DFT results

* GeSi2 (P3m1), on the lattice of SnSi2: DFT (r2SCAN) bulk modulus 37 GPa
* CaF2 (Pnma): DFT (r2SCAN) electron effective mass 0.58 electron masses
* BiSbSe₃ (R3m): DFT (LDA) bulk modulus 47 GPa
* BNbO4 (Cmmm), on the lattice of BVO4: rev-vdW-DF2 (remark: without LO-TO splitting) highest zone-center phonon 1004 cm⁻¹